Computed values

When an O atom (bonded to 1 In and 2 Ga; 3.73 Å from the defect) at interstitial H (charge -1; as a hydroxyl; nearest metals Zn at 2.5 Å, In at 2.6 Å, Zn at 2.6 Å, In at 3.0 Å and Zn at 3.0 Å) in underdense amorphous InGaZnO4 of density 4.75 g/cm³ is calculated with r2SCAN (remark: not checked against measurements; a learned potential made the glass; it may ionize in a larger cell; metals trap two of the electrons, and in HSE06 such forms are almost never as stable as charge +1; without the cell's charged background, about 0.2 eV higher per unit of positive charge; with the core hole its sign may differ), the O 1s XPS binding energy shift (initial-state approximation) referenced to the mean of all O sites in the defect-free film is 0.34 eV and the O 1s BE shift (initial state only, same atom, defective minus pristine) is 0.00 eV. When a surface N atom (bonded to H and Si, and to Zr of the adsorbate; accepting an H bond from N; 0.1 Å above the adsorbate-free surface's top heavy atom) beside the adsorbed product of the step N-H* + Zr(NMe2)4 → N-Zr(NMe2)3* + HNMe2 on β-Si3N4(0001) (6.0 NH2/nm², 6.0 NH/nm²) (adsorbed at an areal density of 0.67/nm²) is calculated with HSE06 ΔSCF on r²SCAN+rVV10 geometries (remark: its lab check passed, but had no case like this; the product may have lower forms), the N 1s XPS binding energy referred to the vacuum level of the surface before adsorption and calibrated to a single measured peak is 400.17 eV and the N 1s core-level shift with respect to the substrate line is -0.27 eV. We ran harmonic transition-state theory on RPBE//rev-vdW-DF2 on the reaction Rh(cyclo[C(CH2)CHCHCHCH])* → Rh* + cyclo[C(CH2)CHCHCHCH]* on Rh(211) and found that its log₁₀ of the forward rate constant kf (s⁻¹) at 200 °C is 7.4, its log₁₀ of the forward rate constant kf (s⁻¹) at 300 °C is 8.4, its log₁₀ of the forward rate constant kf (s⁻¹) at 400 °C is 9.0 and its log10(k_rev/s⁻¹) at 300 °C, per site at unit coverages is 9.9. We ran r²SCAN+rVV10 on the reaction O-H* + SiMe3(NMe2) → O-SiMe3* + HNMe2 (first ligand exchange) on hydroxylated m-ZrO2(001) (7.5 bridging OH nm⁻²) (surface cell area 1.07 nm²) and found that its QTAIM (Bader) charge of the reacting O atom at the transition state is -1.37 e, its QTAIM (Bader) charge of the reacting H atom at the transition state is 0.51 e, its QTAIM (Bader) charge of the reacting Si atom at the transition state is 2.99 e and its QTAIM (Bader) charge of the reacting N atom at the transition state is -1.33 e.